{"compound": "Si(100)-(2×1), with one OH and one H on each dimer, and every OH on the same side of the row", "system": "band of the N-C stretch of CH2 bonded to C and N (mixed with the N-C stretch of CH3 bonded to N; skeletal bend at Hf bonded to three N and O; one mode per cell) at the reacting site after the step O-H* + Hf(NEtMe)4 → O-Hf(NEtMe)3* + HNEtMe, 1.2 nm² cell", "method": "PBEsol", "remark": "the product may have lower forms", "ω_harm [cm-1]": 1153}